Simulation summary

According to rev-vdW-DF2, ordered W0.25Mo0.75Te2 [Pm] has an E_f of -0.2 eV per atom.
At the DFT (PBEsol) level, Sr3Zr3In2N2 [P-4m2] shows a mean atomic volume of 22 Å^3/atom.
According to rSCAN, B2NSb [Cmm2] has a density of states within about 0.2 eV of the Fermi energy of 0.221 states/eV per atom and an average Fermi velocity of 6.884 10⁵ m/s.
According to PBEsol+D3, AlGa4PAs4 [Cm] has a hole conductivity effective mass (directional harmonic mean) of 0.140 mₑ.
According to DFT (PBE), CaTiO2Se [P4/mmm] (remark: without LO-TO splitting) has a top zone-centre optical mode of 387 cm-1.
At the HSE06 hybrid DFT level, Cu5ClBr4 [I4/mmm] shows a computed Eg of 1.9 eV.
According to DFT (PBEsol), HgBe3S2Se2 [Pmm2] (-2% isotropic strain within the (010) plane) has an average electron effective mass of 0.27 mₑ.
At the DFT (PBEsol) level, an atomically thin sheet of ordered InSe0.5S0.5 (+4% in-plane uniaxial strain perpendicular to the shortest lattice vector, other dimensions fixed) shows an energy difference ΔE with respect to the unstrained lattice of 9.046 meV/atom and a 2D uniaxial stress σ (positive in tension) of 2.120 N/m.
At the PET-OMat-S (machine-learned potential) level, Co6PtNi [P-6m2] shows an E_f of 0.0 eV per atom.
At the DFT (PBE) level, an atomically thin sheet of TaWTe4 (in-plane strain: +1.5%, biaxial) shows a work function Φ of 4.9 eV.
At the rSCAN level, zinc-blende Si0.5Ge0.5 shows a mean atomic volume of 21 Å^3/atom.
At the SevenNet-l3i5 (machine-learned potential) level, MgCuP [Pnma] (+2% (100) biaxial strain, out-of-plane dimension fixed) (remark: without LO-TO splitting) shows a top zone-centre optical mode of 278 cm-1.
According to PET-OMat-S (machine-learned potential), ZrGe4SiN8 [C2/m] has a mean atomic volume of 11 Å^3/atom.
At the GFN1-xTB (tight binding) level, fluorite-type nickel disilicide (+3% (001) biaxial strain, out-of-plane dimension fixed) shows a lowest optical phonon frequency at Γ (imaginary shown as negative) of 117.1 cm-1.
According to DFT (PBEsol), Mg4PbSiO8 [F-43m] (+2% isotropic strain within the (111) plane) has a mean atomic volume of 11 Å^3/atom.
At the MACE-MPA-0 (machine-learned potential) level, BiGe2SbTe5 [P3m1] (remark: doubtful: it includes the strain energy of another functional's geometry) shows an E_f of -0.2 eV per atom.
At the r2SCAN meta-GGA level, Pb3ZrTi2O9 [Pmm2] (+2% (001) biaxial strain, out-of-plane dimension fixed) (remark: doubtful) shows a hole conductivity effective mass (directional harmonic mean) of 0.601 mₑ.
According to MACE-MPA-0+D3(BJ) (machine-learned potential), La5YO9 [P3m1] has a bulk modulus B0 of 116 GPa.
At the r2SCAN meta-GGA level, K2Co2Si2O7 [P-31m] shows a net spin moment of 0.5 μB/atom.
According to r2SCAN+D3(BJ), GaTaS2Se2 [Pm] (remark: doubtful) has a hole conductivity effective mass (directional harmonic mean) of 0.298 mₑ.
According to DFT (PBE), Ni (nickel) has a calculated density of 8.952 g/cm³, a mean NN distance of 2.488 Å, an a-axis length of 3.518 Å and a mean bond length between the Ni site and its 12 nearest neighbours of 2.488 Å. When Ni (Fm-3m) is measured, the density is 8.8 g/cm³ and a = 3.52 Å (cubic, 300 K).
At the WC level, BAlAsBi [R3m] (remark: doubtful: the gap is so narrow that the bands may be inverted) shows a hole conductivity effective mass (directional harmonic mean) of 0.062 mₑ.
According to MACE-MPA-0 (machine-learned potential), Ni3GeSi2 [Pmm2] has an elastic modulus C44 of 85.18 GPa and a νH of 0.332.
According to DFT (PBE), GaInAsSb [R3m] has an E_f of -0.1 eV per atom.